Formula, Case, Theory, TS Co···C distance (bond cleavage) [Å], Magnitude of the TS imaginary frequency with the slab atoms held fixed [cm^-1], net Bader charge of the adsorbate at the transition state [e], Zero-point energy correction to the forward activation energy [eV]
reaction CoCp(CO)2* → CoCp(CO)* + CO* on Si-terminated CoSi2(111) precovered with 6.1 Co per nm², 1.49 nm² cell, rev-vdW-DF2, 2.88, 77, -0.35, 0.00